First-principles data

Br-passivated Si(001)-(2×1), neutral N atom on Si's site, 2.36 nm² slab cell by RPBE//r²SCAN+rVV10 (remark: r2SCAN+rVV10 missed its lab check; includes a rearrangement of the surface; the dopant has lost some of that site's bonds) -> segregation energy from the ninth atomic layer to the second atomic layer (negative if favourable) -0.68 eV
Cl-passivated Ge(001)-(2×1), neutral N atom on Ge's site, 1.28 nm² slab cell by RPBE//r²SCAN+rVV10 (remark: r2SCAN+rVV10 missed its lab check; includes a rearrangement of the surface) -> segregation energy from the ninth atomic layer to the second atomic layer (negative if favourable) -0.55 eV, segregation energy from the ninth atomic layer to the third atomic layer (between the dimer rows) (negative if favourable) 0.24 eV, segregation energy from the ninth atomic layer to the fourth atomic layer (between the dimer rows) (negative if favourable) 0.19 eV